formula	system	functional	remark	Si 2p3/2 BE (vs. E_vac of the adsorbate-free surface, one-point calibration to experiment) [eV]	XPS chemical shift of Si 2p3/2 from the substrate component [eV]
bare β-Si3N4(0001)	surface Si atom (bonded to 3 N, and to C of the adsorbate; 0.2 Å below the adsorbate-free surface's top heavy atom) beside reacted SiH(NMe2)3 (split into C6H18N3Si (on N and Si) and H (on N)), coverage 0.67 per nm²	HSE06 ΔSCF on r2SCAN+rVV10 geometries	its lab check passed, but had no case like this; the surface is metastable, as it has a lower form; other products may be lower	105.98	-0.83